Computed values

We ran r²SCAN on Ta₂Eu₄Na₂K₂O₁₃ in C2/c and found that its elastic stiffness C46 is 3.0 GPa. When Sn₄AgCu₃La₂ in P-4m2 is calculated with r²SCAN, the colour parameter L* is 78, the CIELAB a* is -1, the CIELAB b* is 2 and the CIE 1976 a,b chroma is 2. We ran r²SCAN on ScCoC in C2/m and found that its plasma energy is 3.35 eV, its vF,rms is 3.82 ×10⁵ m/s, its λ × ρ0 is 17.0 ×10⁻¹⁶ Ω m², its plasma frequency along the direction where it is lowest is 2.27 eV, its largest intraband plasma frequency is 4.43 eV and its resistivity × MFP along the best axis is 10.1 ×10⁻¹⁶ Ω m². We ran r2SCAN+U on TiAmMnCaO₆ in Pc and found that its Mn atomic magnetic moment μ(Mn) is -3.26 μB and its Am atomic magnetic moment μ(Am) is 5.37 μB.